formula & system & functional & remark & result \\
\hline
bare TiN(100) surface & reaction BuCN → C5H8N* + H* (by C-H scission, with the H going to the surface's N; BuCN = pentanenitrile), A = 1.16 nm², P = 10 Pa & transition-state theory on rev-vdW-DF2//r2SCAN+rVV10 & this method missed its lab check on sticking probabilities; with estimated vibrations & log10(k/s⁻¹) from the adsorbed state at 250 °C 2.7 \\
amorphous Ta2O5 with 4.7 OH/nm² & reaction [C5H7O2]* + HfCl4 → Cl* + [C5H7O2]HfCl3* at a full inhibitor layer of acetylacetone (enol) (bound by Hacac + OH* → C5H7O2* + H2O; 3.1 per nm²), less one molecule per cell,, A = 1.27 nm², P = 10 Pa & transition-state theory on ωB97M-V//r2SCAN+rVV10 & not checked against measurements; a higher saddle may lie on the way; from a constrained structure, not a true saddle; one patch of a glass that a learned potential made; the slab has a lower form; with estimated vibrations & log10(k/s⁻¹) from the adsorbed state at 250 °C -3.1 \\
amorphous Al2O3 with 7.2 OH/nm² & reaction MoCl5 → MoCl4* + Cl* at a full inhibitor layer of 1,2,4-triazole (bound by triazole + OH* → C2H2N3* + H2O; 2.7 per nm²), A = 1.11 nm², P = 10 Pa & transition-state theory on optB88-vdW//r2SCAN+rVV10 & not checked against measurements; from a constrained structure, not a true saddle; one patch of a glass that a learned potential made; the slab has a lower form; the top may be a constrained point on the way into the layer; with estimated vibrations & log10(k/s⁻¹) from the adsorbed state at 400 °C 3.5 \\
bare (110) face of tungsten & reaction Mo(C6H6)2 → C12H11Mo* + H* (by C-H scission) at a full inhibitor layer of acetic acid (bound by AcOH → C2H3O2* + ½ H2; 7.4 per nm²), A = 1.48 nm², P = 10 Pa & transition-state theory on optB88-vdW//r2SCAN+rVV10 & not checked against measurements; from a constrained structure, not a true saddle; the inhibitors move aside, over an unknown barrier; with estimated vibrations & log10(k/s⁻¹) from the adsorbed state at 250 °C -53.1 \\
Cu2O(100) with 5.6 bridging OH per nm² (a model of copper's native oxide) & reaction O-[C3H9Si]* + MoCl5 → O-MoCl4* + [C3H9Si]Cl at a full inhibitor layer of (dimethylamino)trimethylsilane (bound by SiMe3(NMe2) + H* → SiC3H9* + C2H7N; 2.8 per nm²), less one molecule per cell,, 1.43 nm² cell, gas at 10 Pa & transition-state theory on optB88-vdW//r2SCAN+rVV10 & not checked against measurements; an unconfirmed saddle; with estimated vibrations & log10(k/s⁻¹) from the adsorbed state at 400 °C -2.7 \\
Ru(0001), with a quarter layer of O in hcp hollows (2×2) & reaction H2 → H* + H* (with one H going to the surface's O), 1.01 nm² cell, gas at 10 Pa & transition-state theory on optB88-vdW//r2SCAN+rVV10 & r2SCAN+rVV10 missed its lab check on barriers; with estimated vibrations & log10(k/s⁻¹) from the adsorbed state at 250 °C 1.8 \\
methylated amorphous SiO2 (a model of SiOCH), with 2.8 Si-CH3 and 1.4 OH per nm² & reaction O-H* + SiH2(NEt2)2 → O-SiH(NEt2)2* + H2 (SiH2(NEt2)2 = bis(diethylamino)silane), 1.45 nm² cell, gas at 10 Pa & transition-state theory on rev-vdW-DF2//r2SCAN+rVV10 & this method missed its lab check on sticking probabilities; one patch of a glass that a learned potential made; the slab may have a lower form; with estimated vibrations & log10(k/s⁻¹) from the adsorbed state at 250 °C -2.4 \\
hydroxylated (-111) surface of monoclinic ZrO2, with 4.5 bridging OH groups per nm² & reaction O-H* + Ru(tmm)(CO)3 → O-Ru(CO)3(tmm·H)* (Ru(tmm)(CO)3 = tricarbonyl(trimethylenemethane)ruthenium) at a full inhibitor layer of butanethiol (bound by BuSH + OH* → C4H9S* + H2O; 3.0 per nm²), A = 1.33 nm², P = 10 Pa & transition-state theory on rev-vdW-DF2//r2SCAN+rVV10 & not checked against measurements; with estimated vibrations & log10(k/s⁻¹) from the adsorbed state at 250 °C 0.8 \\